Crystal & System & Theory & Remark & Result \\
\hline
F on O's site in amorphous In-Ga-Zn oxide (In:Ga:Zn = 4:1:1) & at an O site originally bonded to In at 2.08 Å, In at 2.12 Å, In at 2.13 Å, Fermi level at the conduction band minimum, against ½F2 and ½O2 & DD-PBE0 & a learned potential made the glass; not checked against measurements; one site in one model; the ion has left its site, so it's more like an interstitial near a neutral vacancy; includes a lasting rearrangement of the glass & defect formation energy, q = -1 -0.20 eV \\
adsorbed CH3C on Ir(111) & - & RPBE//rev-vdW-DF2 & the same calculation in rev-vdW-DF2 missed its lab check & formation energy referenced to gas-phase CH4 and H2 1.35 eV \\
Sc(CH3C(CH2)CH3)Cp2 adsorbed on Al/Sc-terminated Al3Sc(111) & - & rev-vdW-DF2 & this method missed its lab check; some starts fell apart, so it may be short-lived & ΔEf (vs. Sc(s), CH4(g), H2(g)) 11.27 eV \\
N on O's site in amorphous In-Zn oxide (In:Zn = 2:1) & at an O site originally bonded to Zn at 1.90 Å, In at 2.05 Å, In at 2.08 Å, Fermi level at the conduction band minimum, against ½N2 and ½O2 & HISS & a learned potential made the glass; not checked against measurements, and a related check on crystals missed; one site in one model; includes a lasting rearrangement of the glass & defect formation energy, q = -1 3.65 eV \\